Relaxed structures from a DFT study of an adlayer of Cp on Mo/Si-terminated tetragonal MoSi2(110)

They can include metastable forms and reference structures, such as a clean host or a free molecule. Learned potentials proposed many of the starting structures, and made any amorphous part.

A slab (C35H35Mo36Si72), relaxed in rev-vdW-DF2 with the first 54 atoms held:
178
Lattice="13.6297 0 0 -6.8034 11.8102 0 0 0 25" pbc="T T F"
Si 3.422 0.648 6
Si 7.966 0.648 6
Si 12.509 0.648 6
Mo 1.138 1.968 6
Mo 5.681 1.968 6
Mo 10.224 1.968 6
Si -1.147 3.289 6
Si 3.396 3.289 6
Si 7.94 3.289 6
Si 1.154 4.585 6
Si 5.698 4.585 6
Si 10.241 4.585 6
Mo -1.13 5.905 6
Mo 3.413 5.905 6
Mo 7.956 5.905 6
Si -3.415 7.226 6
Si 1.129 7.226 6
Si 5.672 7.226 6
Si -1.113 8.521 6
Si 3.43 8.521 6
Si 7.973 8.521 6
Mo -3.398 9.842 6
Mo 1.145 9.842 6
Mo 5.689 9.842 6
Si -5.683 11.162 6
Si -1.139 11.162 6
Si 3.404 11.162 6
Mo 0 0 8.274
Mo 4.543 0 8.274
Mo 9.086 0 8.274
Si 2.259 1.321 8.274
Si 6.802 1.321 8.274
Si 11.345 1.321 8.274
Si 0.017 2.616 8.274
Si 4.56 2.616 8.274
Si 9.103 2.616 8.274
Mo -2.268 3.937 8.274
Mo 2.275 3.937 8.274
Mo 6.819 3.937 8.274
Si -0.009 5.257 8.274
Si 4.534 5.257 8.274
Si 9.077 5.257 8.274
Si -2.251 6.553 8.274
Si 2.292 6.553 8.274
Si 6.835 6.553 8.274
Mo -4.536 7.873 8.274
Mo 0.008 7.873 8.274
Mo 4.551 7.873 8.274
Si -2.277 9.194 8.274
Si 2.266 9.194 8.274
Si 6.809 9.194 8.274
Si -4.519 10.49 8.274
Si 0.024 10.49 8.274
Si 4.568 10.49 8.274
Mo 5.7 1.97 10.502
Mo 10.211 1.966 10.507
Si -1.177 3.296 10.515
Mo -1.131 5.902 10.543
Mo 3.422 5.903 10.516
Mo 7.964 5.917 10.519
Si -1.098 8.506 10.536
Mo 1.152 9.827 10.523
Mo 5.674 9.847 10.525
Si -5.713 11.172 10.532
Si -1.121 11.159 10.544
Si 7.963 0.646 10.558
Si 12.478 0.646 10.553
Si 3.459 0.657 10.556
Mo 1.131 1.942 10.572
Si 3.423 3.281 10.589
Si 7.934 3.304 10.561
Si 1.177 4.576 10.569
Si 5.694 4.578 10.594
Si 10.221 4.601 10.585
Si -3.412 7.23 10.595
Si 1.146 7.206 10.594
Si 5.667 7.217 10.569
Si 3.43 8.505 10.564
Si 7.95 8.524 10.558
Mo -3.401 9.827 10.552
Si 3.402 11.148 10.572
Si -0.111 2.651 12.692
Mo 2.294 3.896 12.73
Si -4.63 10.535 12.7
Mo -2.222 11.774 12.703
Mo 9.056 0.016 12.789
Mo 13.603 0.003 12.784
Si 2.423 1.299 12.843
Si 6.758 1.287 12.764
Si 11.24 1.331 12.755
Si 9.081 2.618 12.757
Mo 11.33 3.933 12.766
Mo 6.85 3.986 12.772
Si -0.001 5.222 12.788
Si 4.505 5.242 12.832
Si 6.855 6.562 12.778
Mo 0.07 7.824 12.796
Mo -4.525 7.922 12.776
Mo 4.555 7.89 12.774
Si -2.122 9.186 12.793
Si 2.283 9.162 12.768
Si 6.759 9.206 12.824
Si 0.084 10.445 12.791
Si 9.084 5.341 12.887
Si -2.231 6.531 12.863
Si 2.327 6.472 12.921
Si 4.583 10.508 12.867
Si 4.645 2.58 13.218
C 0.301 1.756 14.444
C -4.177 9.578 14.482
C 1.738 2.164 14.624
C -2.777 10.131 14.56
H -2.664 11.255 14.713
H 1.906 3.264 14.802
H 2.205 10.827 14.83
H -0.455 2.432 14.893
H -5.007 10.171 14.911
H -0.45 7.293 15.019
C 8.822 0.06 15.145
C 0.186 0.403 15.051
H 11.159 2.655 15.107
C 6.499 3.246 15.061
C 11.143 3.75 15.15
C 0.64 7.443 15.143
H 4.092 7.381 15.143
C -4.08 8.218 15.062
C 4.813 8.213 15.107
H 7.342 2.571 15.195
C 5.098 2.758 15.233
H 1.225 5.261 15.26
H 12.855 0.017 15.387
H 8.92 3.869 15.44
C 6.507 4.605 15.42
H 6.777 7.138 15.373
H 8.677 7.703 15.461
C -2.05 9.254 15.465
H -0.206 11.7 15.548
H 4.99 1.745 15.628
H 7.406 5.2 15.559
C 1.398 6.28 15.595
C 6.168 8.011 15.588
C 2.262 1.258 15.667
C 9.894 4.256 15.713
C -2.813 8.145 15.736
C 4.394 9.461 15.724
H 3.387 9.85 15.7
H 10.91 0.641 15.769
C 4.383 3.865 15.841
H -1.04 9.427 15.812
C 1.347 0.271 15.903
C 7.57 0.268 15.864
H -0.377 4.175 15.897
C 5.197 4.97 15.889
C 9.842 0.689 15.97
C -1.445 4.36 15.976
C 1.083 8.521 16.011
H 0.768 9.56 15.969
H 3.225 1.348 16.158
H 3.344 3.845 16.163
H 4.922 5.95 16.267
H -2.502 7.307 16.352
C 6.524 9.056 16.424
C 5.409 9.944 16.526
C 2.197 6.642 16.67
H -5.339 11.299 16.653
C 10.172 5.1 16.766
C -2.03 5.165 16.928
C 2 8.03 16.923
H 7.474 9.154 16.948
C 7.83 1.004 17.002
C 9.241 1.278 17.061
H 5.354 10.829 17.158
H 2.833 5.977 17.253
H 9.44 5.615 17.39
H 7.093 1.341 17.732
H -1.496 5.743 17.684
H 2.512 8.613 17.687
H 9.74 1.86 17.835

A slab (C35H35Mo36Si72), relaxed in rev-vdW-DF2 with the first 54 atoms held:
178
Lattice="13.6297 0 0 -6.8034 11.8102 0 0 0 25" pbc="T T F"
Si 3.422 0.648 6
Si 7.966 0.648 6
Si 12.509 0.648 6
Mo 1.138 1.968 6
Mo 5.681 1.968 6
Mo 10.224 1.968 6
Si -1.147 3.289 6
Si 3.396 3.289 6
Si 7.94 3.289 6
Si 1.154 4.585 6
Si 5.698 4.585 6
Si 10.241 4.585 6
Mo -1.13 5.905 6
Mo 3.413 5.905 6
Mo 7.956 5.905 6
Si -3.415 7.226 6
Si 1.129 7.226 6
Si 5.672 7.226 6
Si -1.113 8.521 6
Si 3.43 8.521 6
Si 7.973 8.521 6
Mo -3.398 9.842 6
Mo 1.145 9.842 6
Mo 5.689 9.842 6
Si -5.683 11.162 6
Si -1.139 11.162 6
Si 3.404 11.162 6
Mo 0 0 8.274
Mo 4.543 0 8.274
Mo 9.086 0 8.274
Si 2.259 1.321 8.274
Si 6.802 1.321 8.274
Si 11.345 1.321 8.274
Si 0.017 2.616 8.274
Si 4.56 2.616 8.274
Si 9.103 2.616 8.274
Mo -2.268 3.937 8.274
Mo 2.275 3.937 8.274
Mo 6.819 3.937 8.274
Si -0.009 5.257 8.274
Si 4.534 5.257 8.274
Si 9.077 5.257 8.274
Si -2.251 6.553 8.274
Si 2.292 6.553 8.274
Si 6.835 6.553 8.274
Mo -4.536 7.873 8.274
Mo 0.008 7.873 8.274
Mo 4.551 7.873 8.274
Si -2.277 9.194 8.274
Si 2.266 9.194 8.274
Si 6.809 9.194 8.274
Si -4.519 10.49 8.274
Si 0.024 10.49 8.274
Si 4.568 10.49 8.274
Si 7.961 0.638 10.549
Mo 5.701 1.969 10.499
Mo 10.215 1.961 10.496
Si -1.176 3.315 10.536
Si 7.931 3.306 10.534
Mo -1.142 5.901 10.529
Mo 3.423 5.902 10.515
Mo 7.955 5.921 10.511
Si -1.095 8.505 10.543
Mo 1.154 9.83 10.512
Mo 5.67 9.846 10.53
Si -1.121 11.149 10.549
Si -5.718 11.177 10.541
Si 3.463 0.652 10.557
Si 12.479 0.656 10.564
Mo 1.131 1.95 10.59
Si 3.419 3.279 10.588
Si 1.164 4.579 10.607
Si 5.692 4.576 10.586
Si 10.226 4.598 10.571
Si -3.412 7.234 10.59
Si 1.13 7.196 10.571
Si 5.669 7.218 10.565
Si 3.425 8.507 10.559
Si 7.948 8.531 10.561
Mo -3.404 9.829 10.559
Si 3.403 11.152 10.571
Si 6.759 1.276 12.743
Si 9.044 2.579 12.678
Si -0.125 2.698 12.719
Mo 0.067 7.832 12.747
Si -4.63 10.538 12.709
Mo -2.21 11.764 12.71
Mo 9.052 0.022 12.781
Mo 13.596 0.016 12.796
Si 2.433 1.283 12.833
Si 11.237 1.336 12.783
Mo 2.324 3.889 12.757
Mo 11.272 3.921 12.764
Mo 6.86 3.982 12.76
Si 4.516 5.226 12.811
Si 9.069 5.354 12.806
Si -2.224 6.512 12.82
Si 2.3 6.459 12.798
Si 6.851 6.558 12.779
Mo -4.539 7.923 12.781
Mo 4.542 7.867 12.773
Si -2.128 9.162 12.81
Si 2.273 9.169 12.756
Si 6.739 9.217 12.841
Si 0.088 10.438 12.825
Si 4.57 10.486 12.852
Si 4.664 2.576 13.226
Si 0.021 5.177 13.225
C 0.35 1.775 14.445
C -4.169 9.582 14.485
C 1.801 2.146 14.581
C -2.745 10.068 14.581
H -2.584 11.182 14.748
H 1.996 3.247 14.766
H 9.785 3.174 14.782
H -0.383 2.496 14.896
H -0.387 7.777 14.864
H -4.968 10.225 14.905
C 6.578 3.259 15.034
H 2.976 11.364 15.045
C 0.208 0.443 15.077
H 7.442 2.599 15.114
H 4.055 7.128 15.148
C 4.656 8.044 15.131
C -4.161 8.225 15.082
C 5.19 2.738 15.224
C 10.675 3.681 15.172
C -0.028 5.56 15.218
C 0.336 6.988 15.168
H 0.77 9.82 15.249
C 1.961 11.739 15.24
H 12.872 0.081 15.43
H -1.087 5.333 15.411
H 6.721 7.208 15.435
C 6.59 4.583 15.5
H 8.554 7.797 15.492
C -2.089 9.166 15.53
C 2.326 1.241 15.627
H 5.12 1.706 15.583
H 7.494 5.173 15.635
H 9.738 5.688 15.576
C 6.03 8.031 15.595
H 3.057 9.554 15.612
C 0.875 10.839 15.608
C 4.098 9.264 15.679
C -2.913 8.106 15.798
C 1.387 0.286 15.903
H 11.707 1.806 15.904
C 4.482 3.799 15.914
C 10.366 4.879 15.942
H -1.087 9.301 15.917
C 5.293 4.903 16.029
C 1.442 7.186 15.979
C 8.634 1.058 16.132
H 3.311 1.299 16.079
C 11.469 2.855 16.075
C 0.929 4.966 16.144
H 9.35 1.866 16.234
H 3.448 3.748 16.246
H 1.936 8.131 16.177
C 6.276 9.174 16.339
C 5.068 9.936 16.401
H 0.887 3.934 16.489
H 5.021 5.853 16.482
H -2.651 7.277 16.45
C 1.8 5.939 16.582
C 0.101 11.45 16.59
H -5.298 11.321 16.66
H 7.22 9.425 16.82
C 7.512 0.881 16.929
H 4.92 10.868 16.946
H -0.797 11.046 17.056
C -2.647 4.798 17.174
C -1.957 3.54 17.255
H 2.609 5.809 17.301
H 7.158 1.575 17.691
H -2.665 5.551 17.963
H -1.405 3.179 18.122

A slab (C35H35Mo36Si72), relaxed in rev-vdW-DF2 with the first 54 atoms held:
178
Lattice="13.6297 0 0 -6.8034 11.8102 0 0 0 25" pbc="T T F"
Si 3.422 0.648 6
Si 7.966 0.648 6
Si 12.509 0.648 6
Mo 1.138 1.968 6
Mo 5.681 1.968 6
Mo 10.224 1.968 6
Si -1.147 3.289 6
Si 3.396 3.289 6
Si 7.94 3.289 6
Si 1.154 4.585 6
Si 5.698 4.585 6
Si 10.241 4.585 6
Mo -1.13 5.905 6
Mo 3.413 5.905 6
Mo 7.956 5.905 6
Si -3.415 7.226 6
Si 1.129 7.226 6
Si 5.672 7.226 6
Si -1.113 8.521 6
Si 3.43 8.521 6
Si 7.973 8.521 6
Mo -3.398 9.842 6
Mo 1.145 9.842 6
Mo 5.689 9.842 6
Si -5.683 11.162 6
Si -1.139 11.162 6
Si 3.404 11.162 6
Mo 0 0 8.274
Mo 4.543 0 8.274
Mo 9.086 0 8.274
Si 2.259 1.321 8.274
Si 6.802 1.321 8.274
Si 11.345 1.321 8.274
Si 0.017 2.616 8.274
Si 4.56 2.616 8.274
Si 9.103 2.616 8.274
Mo -2.268 3.937 8.274
Mo 2.275 3.937 8.274
Mo 6.819 3.937 8.274
Si -0.009 5.257 8.274
Si 4.534 5.257 8.274
Si 9.077 5.257 8.274
Si -2.251 6.553 8.274
Si 2.292 6.553 8.274
Si 6.835 6.553 8.274
Mo -4.536 7.873 8.274
Mo 0.008 7.873 8.274
Mo 4.551 7.873 8.274
Si -2.277 9.194 8.274
Si 2.266 9.194 8.274
Si 6.809 9.194 8.274
Si -4.519 10.49 8.274
Si 0.024 10.49 8.274
Si 4.568 10.49 8.274
Si 7.961 0.641 10.546
Mo 5.701 1.972 10.5
Mo 10.211 1.962 10.504
Si -1.185 3.314 10.543
Si 7.934 3.306 10.549
Mo -1.144 5.897 10.536
Mo 3.424 5.904 10.52
Mo 7.959 5.923 10.514
Si -1.101 8.502 10.531
Mo 1.154 9.827 10.503
Mo 5.673 9.846 10.53
Si -5.718 11.178 10.538
Si -1.125 11.155 10.533
Si 3.458 0.659 10.551
Si 12.478 0.657 10.566
Mo 1.13 1.953 10.588
Si 3.418 3.283 10.593
Si 1.163 4.581 10.609
Si 5.696 4.577 10.593
Si 10.226 4.592 10.582
Si -3.411 7.234 10.588
Si 1.129 7.194 10.569
Si 5.67 7.22 10.571
Si 3.434 8.506 10.555
Si 7.95 8.532 10.561
Mo -3.406 9.831 10.551
Si 3.407 11.148 10.569
Si 9.04 2.559 12.717
Si -0.119 2.703 12.714
Mo 0.06 7.847 12.739
Si 2.276 9.139 12.732
Si 0.073 10.432 12.747
Si -4.63 10.544 12.705
Mo -2.215 11.773 12.69
Mo 13.598 0.018 12.792
Si 2.429 1.29 12.834
Si 6.765 1.273 12.756
Si 11.233 1.322 12.79
Mo 2.318 3.898 12.761
Mo 11.273 3.907 12.801
Mo 6.868 3.987 12.771
Si 4.524 5.228 12.829
Si 9.079 5.36 12.812
Si -2.226 6.509 12.827
Si 2.311 6.472 12.801
Si 6.86 6.56 12.78
Mo -4.523 7.931 12.781
Mo 4.551 7.875 12.784
Si -2.137 9.18 12.79
Si 6.749 9.22 12.837
Mo 2.238 11.802 12.769
Si 4.566 10.501 12.861
Si 4.662 2.575 13.221
Si 0.018 5.196 13.229
C 0.343 1.777 14.433
C -4.155 9.593 14.486
C 1.794 2.142 14.589
C -2.745 10.125 14.566
H -2.631 11.25 14.709
H 1.988 3.242 14.772
H -0.416 7.854 14.847
H -0.383 2.518 14.858
H 10.022 3.013 14.931
H -4.969 10.21 14.916
H 2.131 10.597 14.885
C 6.598 3.182 15.045
C 0.179 0.453 15.073
C 0.33 7.078 15.119
C -4.086 8.238 15.08
C 1.871 11.633 15.129
H 7.445 2.51 15.164
C 5.186 2.711 15.215
C -0.01 5.649 15.227
H 4.091 7.223 15.153
C 4.746 8.105 15.159
C 10.803 3.706 15.275
H 6.77 7.133 15.341
H 12.837 0.097 15.416
H -1.057 5.398 15.438
C 6.633 4.525 15.457
H 9.615 5.623 15.45
H 8.653 7.762 15.489
C -2.049 9.261 15.517
H -0.346 11.357 15.501
C 2.296 1.239 15.649
H 5.07 1.692 15.592
H 7.552 5.083 15.622
C 6.132 7.982 15.573
H 10.698 0.6 15.722
C -2.83 8.165 15.785
C 4.283 9.322 15.805
H 3.267 9.692 15.822
C 0.594 11.809 15.81
C 1.347 0.291 15.914
C 9.63 0.586 15.916
C 4.498 3.81 15.87
C 10.307 4.921 15.914
C 1.473 7.315 15.868
H -1.047 9.443 15.9
C 5.334 4.894 15.957
H 1.956 8.279 16
H 3.272 1.298 16.12
C 1 5.096 16.116
H 3.457 3.798 16.183
H 12.078 2.094 16.255
C 11.671 3.1 16.287
H 5.083 5.865 16.376
H -2.535 7.337 16.422
C 6.474 9.06 16.374
H 0.992 4.071 16.487
C 1.882 6.092 16.483
C 5.318 9.883 16.529
H -5.356 11.325 16.673
H 7.444 9.221 16.841
C 7.586 0.825 16.899
C 8.968 1.213 16.952
H 5.246 10.781 17.142
C -2.769 5.041 17.173
H 2.731 5.989 17.158
C -1.92 3.907 17.403
H 6.814 1.159 17.593
H 9.411 1.893 17.678
H -2.945 5.845 17.888
H -1.374 3.704 18.323

A slab (C35H35Mo36Si72), relaxed in rev-vdW-DF2 with the first 54 atoms held:
178
Lattice="13.6297 0 0 -6.8034 11.8102 0 0 0 25" pbc="T T F"
Si 3.422 0.648 6
Si 7.966 0.648 6
Si 12.509 0.648 6
Mo 1.138 1.968 6
Mo 5.681 1.968 6
Mo 10.224 1.968 6
Si -1.147 3.289 6
Si 3.396 3.289 6
Si 7.94 3.289 6
Si 1.154 4.585 6
Si 5.698 4.585 6
Si 10.241 4.585 6
Mo -1.13 5.905 6
Mo 3.413 5.905 6
Mo 7.956 5.905 6
Si -3.415 7.226 6
Si 1.129 7.226 6
Si 5.672 7.226 6
Si -1.113 8.521 6
Si 3.43 8.521 6
Si 7.973 8.521 6
Mo -3.398 9.842 6
Mo 1.145 9.842 6
Mo 5.689 9.842 6
Si -5.683 11.162 6
Si -1.139 11.162 6
Si 3.404 11.162 6
Mo 0 0 8.274
Mo 4.543 0 8.274
Mo 9.086 0 8.274
Si 2.259 1.321 8.274
Si 6.802 1.321 8.274
Si 11.345 1.321 8.274
Si 0.017 2.616 8.274
Si 4.56 2.616 8.274
Si 9.103 2.616 8.274
Mo -2.268 3.937 8.274
Mo 2.275 3.937 8.274
Mo 6.819 3.937 8.274
Si -0.009 5.257 8.274
Si 4.534 5.257 8.274
Si 9.077 5.257 8.274
Si -2.251 6.553 8.274
Si 2.292 6.553 8.274
Si 6.835 6.553 8.274
Mo -4.536 7.873 8.274
Mo 0.008 7.873 8.274
Mo 4.551 7.873 8.274
Si -2.277 9.194 8.274
Si 2.266 9.194 8.274
Si 6.809 9.194 8.274
Si -4.519 10.49 8.274
Si 0.024 10.49 8.274
Si 4.568 10.49 8.274
Si 3.429 0.659 10.539
Mo 5.684 1.966 10.53
Mo 10.203 1.964 10.505
Si -1.19 3.315 10.517
Si 7.931 3.292 10.546
Mo -1.145 5.895 10.507
Mo 3.434 5.914 10.511
Mo 7.948 5.902 10.506
Si -1.097 8.495 10.521
Mo 1.145 9.834 10.526
Mo 5.69 9.863 10.524
Si 7.951 0.63 10.563
Si 12.483 0.663 10.561
Mo 1.132 1.975 10.556
Si 3.413 3.297 10.564
Si 1.164 4.605 10.59
Si 5.701 4.592 10.582
Si 10.218 4.591 10.568
Si -3.414 7.22 10.554
Si 1.144 7.199 10.57
Si 5.684 7.246 10.578
Si 3.444 8.519 10.572
Si 7.964 8.535 10.595
Mo -3.39 9.857 10.576
Si 3.405 11.149 10.57
Si -5.713 11.185 10.559
Si -1.136 11.15 10.591
Si 9.041 2.552 12.719
Si -0.112 2.772 12.657
Mo 2.315 3.929 12.725
Mo 0.077 7.816 12.722
Mo -4.502 7.883 12.721
Mo -0.009 0.11 12.788
Si 6.762 1.286 12.809
Si 11.242 1.325 12.792
Si 2.365 1.35 12.821
Mo 6.82 3.93 12.791
Mo 11.27 3.915 12.773
Si 4.518 5.253 12.792
Si 9.04 5.327 12.778
Si -2.217 6.482 12.781
Si 6.893 6.599 12.783
Mo 4.598 7.863 12.768
Si -2.163 9.053 12.771
Si 2.297 9.157 12.789
Si 0.05 10.401 12.828
Si 4.623 10.522 12.787
Si -4.616 10.58 12.754
Mo -2.246 11.779 12.789
Mo 2.264 11.767 12.784
Si 4.619 2.593 12.873
Si 2.351 6.509 12.854
Si 0.016 5.225 13.211
Si 6.842 9.288 13.237
C 0.296 1.907 14.392
C -3.459 10.578 14.499
C 1.746 2.265 14.578
C -3.169 9.102 14.551
H 1.974 3.372 14.723
H 10.213 3.455 14.7
H -4.046 8.408 14.732
H -0.445 2.664 14.759
H 0.122 7.976 14.856
H -4.389 10.93 14.992
H 8.004 0.461 15.118
C 0.087 0.619 15.087
C 6.557 3.875 15.142
H 6.817 4.937 15.075
C 0.689 7.039 15.074
H 4.22 8.737 15.065
C -2.243 11.219 15.058
C 2.134 11.689 15.147
C 0.059 5.724 15.228
H 9.699 6.06 15.229
C 5.214 8.288 15.176
C 10.886 4.129 15.265
C 6.431 9.111 15.308
H 12.712 0.327 15.41
H 4.569 0.43 15.435
H -1.019 5.683 15.416
H 4.318 4.003 15.518
C -2.042 8.945 15.484
H 6.335 10.169 15.549
H 1.266 9.648 15.58
C 2.177 1.443 15.716
H 10.344 1.564 15.665
H 8.598 3.079 15.671
C 5.264 3.493 15.705
C 1.928 7.002 15.718
C 5.495 7.034 15.726
C -1.509 10.183 15.744
C 10.074 0.521 15.793
C 7.519 2.987 15.761
C 10.377 5.394 15.763
H 4.799 6.2 15.784
H 2.63 7.825 15.791
C 2.063 10.363 15.76
H -1.698 7.984 15.861
C 1.214 0.503 15.991
C 7.376 8.289 16.022
C 0.961 4.967 16.08
H 3.135 1.544 16.21
C 6.829 7.033 16.231
H 12.058 2.554 16.399
C -2.002 3.553 16.365
C 2.076 5.733 16.354
H 8.358 8.616 16.364
H -0.65 10.383 16.386
H 0.755 3.97 16.461
C 6.854 2.11 16.603
C 5.466 2.442 16.586
H 7.324 6.194 16.72
C 3.101 10.225 16.661
C 3.857 11.444 16.674
H -5.526 11.574 16.793
H 2.92 5.436 16.977
C -2.795 5.58 17.061
H 7.319 1.337 17.214
H 4.713 1.962 17.211
H 3.306 9.356 17.285
H 4.714 11.645 17.319
C -2.022 4.439 17.433
H -2.99 6.449 17.691
H -1.543 4.284 18.399

A slab (C45H45Mo36Si72), relaxed in rev-vdW-DF2 with the first 54 atoms held:
198
Lattice="13.6297 0 0 -6.8034 11.8102 0 0 0 25" pbc="T T F"
Si 3.422 0.648 6
Si 7.966 0.648 6
Si 12.509 0.648 6
Mo 1.138 1.968 6
Mo 5.681 1.968 6
Mo 10.224 1.968 6
Si -1.147 3.289 6
Si 3.396 3.289 6
Si 7.94 3.289 6
Si 1.154 4.585 6
Si 5.698 4.585 6
Si 10.241 4.585 6
Mo -1.13 5.905 6
Mo 3.413 5.905 6
Mo 7.956 5.905 6
Si -3.415 7.226 6
Si 1.129 7.226 6
Si 5.672 7.226 6
Si -1.113 8.521 6
Si 3.43 8.521 6
Si 7.973 8.521 6
Mo -3.398 9.842 6
Mo 1.145 9.842 6
Mo 5.689 9.842 6
Si -5.683 11.162 6
Si -1.139 11.162 6
Si 3.404 11.162 6
Mo 0 0 8.274
Mo 4.543 0 8.274
Mo 9.086 0 8.274
Si 2.259 1.321 8.274
Si 6.802 1.321 8.274
Si 11.345 1.321 8.274
Si 0.017 2.616 8.274
Si 4.56 2.616 8.274
Si 9.103 2.616 8.274
Mo -2.268 3.937 8.274
Mo 2.275 3.937 8.274
Mo 6.819 3.937 8.274
Si -0.009 5.257 8.274
Si 4.534 5.257 8.274
Si 9.077 5.257 8.274
Si -2.251 6.553 8.274
Si 2.292 6.553 8.274
Si 6.835 6.553 8.274
Mo -4.536 7.873 8.274
Mo 0.008 7.873 8.274
Mo 4.551 7.873 8.274
Si -2.277 9.194 8.274
Si 2.266 9.194 8.274
Si 6.809 9.194 8.274
Si -4.519 10.49 8.274
Si 0.024 10.49 8.274
Si 4.568 10.49 8.274
Si 3.446 0.647 10.55
Mo 1.146 1.963 10.528
Mo 5.659 1.992 10.456
Mo 10.235 1.964 10.507
Si -1.139 3.273 10.544
Si 10.246 4.569 10.537
Mo -1.126 5.897 10.517
Mo 3.401 5.904 10.545
Mo 7.971 5.919 10.548
Si -3.424 7.251 10.539
Si 5.635 7.253 10.541
Mo -3.409 9.842 10.505
Mo 1.123 9.845 10.463
Mo 5.679 9.854 10.517
Si -5.679 11.174 10.546
Si 12.481 0.645 10.59
Si 7.939 0.654 10.633
Si 3.411 3.285 10.571
Si 7.928 3.252 10.569
Si 1.158 4.589 10.58
Si 5.711 4.577 10.552
Si 1.115 7.244 10.599
Si -1.12 8.547 10.585
Si 7.954 8.544 10.552
Si -1.111 11.184 10.587
Si 3.369 11.151 10.591
Si 3.377 8.542 10.652
Si -2.322 6.631 12.646
Si 0.025 2.589 12.731
Si 9.102 2.59 12.73
Mo -2.233 3.923 12.683
Mo 6.854 3.934 12.726
Si 6.766 6.583 12.713
Si -4.521 10.483 12.724
Mo -2.186 11.805 12.739
Mo 0.053 0.005 12.802
Si 2.317 1.303 12.772
Si 4.723 2.542 12.784
Mo 2.333 3.909 12.817
Si 4.564 5.228 12.753
Si 2.237 6.606 12.804
Mo 4.569 7.836 12.821
Mo -0.033 7.859 12.75
Mo 9.063 7.91 12.758
Si 6.738 9.238 12.763
Si 0.205 10.437 12.772
Si 4.526 10.441 12.781
Mo 2.319 11.806 12.803
Si 9.188 5.147 12.85
Si 0.026 5.19 13.016
Si 11.335 1.317 13.094
Si -2.345 9.229 13.087
Si 2.253 9.126 13.724
Si 6.701 1.423 13.771
C 7.837 6.751 14.418
H -2.16 4.738 14.52
C 8.295 5.328 14.622
H -1.862 11.509 14.619
H 9.252 0.563 14.736
H 1.542 3.365 14.709
H 12.833 0.258 14.754
C -1.034 4.952 14.761
H 6.831 7.019 14.809
C -2.316 10.428 14.767
C 10.395 0.739 14.89
H 7.468 4.6 14.853
H 3.725 7.171 14.915
H -1.306 7.224 15.009
C 8.858 7.625 15.028
C 2.522 3.74 15.111
C -6.595 11.732 15.133
H 4.84 4.754 15.165
H -0.337 9.457 15.156
H 10.358 2.96 15.329
C 4.758 7.024 15.253
C -0.94 6.284 15.426
H 8.601 8.622 15.392
H 6.554 9.55 15.375
H 3.511 1.747 15.511
H 0.955 8.315 15.538
C -1.324 9.66 15.532
H 4.035 10.419 15.536
H -4.336 11.146 15.46
H 5.759 2.565 15.563
C 5.182 5.685 15.616
C 6.514 1.762 15.725
C 10.572 1.968 15.707
H -0.653 2.932 15.679
C 9.359 5.434 15.655
C 1.856 8.937 15.726
C -3.455 10.552 15.675
C 3.311 2.763 15.847
C -0.622 4.009 15.8
H 1.805 5.756 15.754
C 9.672 6.747 15.847
C 6.963 10.45 15.82
C 4.075 11.478 15.779
H 0.995 11.06 15.889
H 0.937 1.896 15.982
C 2.385 4.871 15.995
C 0.754 0.838 16.123
H 8.332 3.09 16.063
H 9.852 4.602 16.153
C 5.283 7.879 16.29
H 5.055 8.929 16.413
C 1.489 10.227 16.383
C 7.662 2.345 16.468
H -3.205 7.112 16.542
H 4.976 0.283 16.573
C 5.905 0.827 16.714
C 5.992 5.757 16.748
C -0.47 6.104 16.703
H 2.833 7.15 16.785
C 2.525 8.183 16.839
C -1.841 9.35 16.766
C 11.11 1.631 16.92
C -0.307 4.696 16.944
C -3.151 9.914 16.858
C 11.271 0.21 16.976
C 3.646 3.3 17.076
C 7.428 10.588 17.106
C 3.07 4.611 17.17
H 6.464 4.909 17.245
C 6.05 7.116 17.166
C 0.99 0.149 17.295
H -0.226 6.89 17.417
H -1.328 8.802 17.554
C 7.697 1.831 17.728
H 11.407 2.332 17.698
H -3.8 9.848 17.728
C 1.875 10.203 17.688
H 4.251 2.814 17.84
H 4.875 11.463 17.818
C 6.593 0.905 17.884
H 0.042 4.253 17.876
H 7.494 9.795 17.851
H 3.18 5.285 18.019
H 6.581 7.487 18.041
C 2.498 8.935 17.976
H 1.42 0.574 18.203
H 1.752 11.02 18.395
H 8.429 2.079 18.496
H 6.343 0.37 18.8
H 2.869 8.616 18.95
